First-principles data

Calculations on the gas-phase abstraction Ru(EtCp)2 + OH → Ru(cyclo[C(CH2CH2)CHCHCHCH])(EtCp) + H2O with transition-state theory with Eckart tunneling on PW6B95-D3(BJ)//ωB97X-D3(BJ) (remark: not checked against measurements) yield a decadic logarithm of the reaction rate constant in cm³ per molecule per second at 100 °C in the high-pressure limit of -11.4, a decadic logarithm of the reaction rate constant in cm³ per molecule per second at 200 °C in the high-pressure limit of -11.8, a decadic logarithm of the reaction rate constant in cm³ per molecule per second at 300 °C in the high-pressure limit of -12.0 and a decadic logarithm of the reaction rate constant in cm³ per molecule per second at 400 °C in the high-pressure limit of -12.1.